Calculated properties

1. MnNiV$_2$O$_7$ (manganese nickel vanadium oxide) in C2: DFT (r2SCAN) (remark: not the ground state) cell volume per atom 12 Å^3/atom